DFT results

DFT-r2SCAN predicts that an O atom (bonded to 1 Ga and 3 Zn at 1.82 to 2.06 Å) in amorphous ternary oxide containing gallium and zinc in a mole ratio of 1 to 1 (defect-free, melt-quenched sample 8) (remark: such values missed their lab check; a learned potential made the glass) has an electric quadrupole coupling constant C_Q of the O-17 nucleus of -3.24 MHz and a η (EFG) of 0.26.

RPBE gives diffusion of the interstitial H in bulk RuAl (remark: the same calculation in r2SCAN missed its lab check) a barrier to migration of 0.19 eV.